Simulation summary

compound, symmetry, case, theory, cell volume per atom [A^3/atom]
monoclinic Nb₂Mo₃, C2/m, -, PBEsol, 16.1
monoclinic Nb₂Mo₂Se₅Te₃, Pm, -0.8% axial strain in the [001] direction, PBE+D3(BJ), 22.0